{"formula": "Au2Cu6Pd4Y", "sg": "Cm", "xc": "DFT (r2SCAN)", "density [g/cm³]": 11.27, "energy above competing phases [meV/atom]": 13, "cohesive energy [eV/atom]": 4.23, "states at Fermi level [per eV per atom]": 0.31}
{"formula": "La2OSc2", "sg": "P4/mmm", "xc": "DFT (r2SCAN)", "density [g/cm³]": 5.27, "energy above competing phases [meV/atom]": 3, "cohesive energy [eV/atom]": 5.03, "states at Fermi level [per eV per atom]": 0.65}
{"formula": "orthorhombic NiSiTi", "xc": "DFT (r2SCAN)", "density [g/cm³]": 5.75, "energy above competing phases [meV/atom]": -82, "cohesive energy [eV/atom]": 5.52, "states at Fermi level [per eV per atom]": 0.12}
{"formula": "InO3W", "sg": "Pm-3m", "xc": "DFT (r2SCAN)", "density [g/cm³]": 9.17, "energy above competing phases [meV/atom]": 213, "cohesive energy [eV/atom]": 5.45, "states at Fermi level [per eV per atom]": 0.22}
{"formula": "AsCuMg", "sg": "P4/nmm", "xc": "DFT (r2SCAN)", "density [g/cm³]": 5.50, "energy above competing phases [meV/atom]": 22, "cohesive energy [eV/atom]": 3.25}
{"formula": "Al2As3Ga", "sg": "Cc", "xc": "r2SCAN+rVV10", "density [g/cm³]": 4.26, "energy above competing phases [meV/atom]": 4, "cohesive energy [eV/atom]": 3.83}
{"formula": "Ni3Pd2", "sg": "R-3m", "xc": "DFT (r2SCAN)", "density [g/cm³]": 10.23, "energy above competing phases [meV/atom]": 78, "cohesive energy [eV/atom]": 4.35, "states at Fermi level [per eV per atom]": 0.86}
{"formula": "Co2ZnSi", "sg": "P4/mmm", "xc": "DFT (r2SCAN)", "density [g/cm³]": 8.05, "cohesive energy [eV/atom]": 4.17, "states at Fermi level [per eV per atom]": 0.242}
{"formula": "NOSc2", "sg": "R-3m", "xc": "DFT (r2SCAN)", "density [g/cm³]": 4.46, "cohesive energy [eV/atom]": 6.69, "states at Fermi level [per eV per atom]": 0.271}
{"formula": "CdGeN2", "sg": "Pna21", "xc": "DFT (r2SCAN)", "density [g/cm³]": 6.72, "energy above competing phases [meV/atom]": -10, "cohesive energy [eV/atom]": 3.72}
{"formula": "Sc31As10S30", "sg": "P-1", "xc": "r2SCAN+rVV10", "density [g/cm³]": 3.49, "energy above competing phases [meV/atom]": 67, "cohesive energy [eV/atom]": 5.56, "states at Fermi level [per eV per atom]": 0.18}
{"formula": "delafossite CuInO2", "sg": "R-3m", "xc": "DFT (r2SCAN)", "density [g/cm³]": 6.39, "energy above competing phases [meV/atom]": 21, "cohesive energy [eV/atom]": 4.32}